Zn2In2N2SO (space group Pm) by DFT-PBEsol => mean distance from the In site to its 3 nearest neighbours 2.138 Å
InHOSe (space group P21/m) by DFT-r2SCAN => mean distance from the In site to its 3 nearest neighbours 2.310 Å
Sr4In2Ge2BiAs (space group Pm) by DFT-PBEsol => mean distance from the In site to its 3 nearest neighbours 2.781 Å